DFT results

[r2SCAN with semicore states] amorphous InGaZnO4 of low density (4.75 g/cm³), O atom (bonded to 2 In, 1 Ga and 1 Zn at 1.92 to 2.44 Å), defect-free, quenched sample 5 (remark: such values missed their lab check; a learned potential made the glass): C_Q(¹⁷O) = -2.45 MHz